DFT results

[HSE06 hybrid DFT] Rh8Li3ZnGe4 (space group I4/mmm): density of states within about 0.4 eV of the Fermi energy = 0.194 states/eV per atom
[vdW-DF2] Hf2ZrNbS8 (space group P3m1), +1.6% uniaxial strain along [1-100], other dimensions held: density of states within about 0.4 eV of the Fermi energy = 0.239 states/eV per atom